{"compound": "Ba2VO4", "space_group": "I4/mmm", "method": "GW (G₀W₀@r²SCAN)", "theoretical band gap [eV]": 1.69}
{"compound": "C5H4BaN2O5", "space_group": "P-1", "method": "HSE06", "theoretical band gap [eV]": 4.88}